| compound | space group | method | bulk over shear modulus | longitudinal sound speed [km/s] | transverse sound speed [km/s] | mean sound speed [km/s] | Debye temperature [K] | minimum lattice thermal conductivity [W/(m K)] |
|---|---|---|---|---|---|---|---|---|
| Tl2PdBrCl3 | Amm2 | r2SCAN+rVV10 | 2.09 | 2.40 | 1.30 | 1.45 | 138 | 0.29 |